trigonal AlGa5As6 (P3m1, trigonal)
functional: GLLB-SC
calculated Eg (direct): 1.207 eV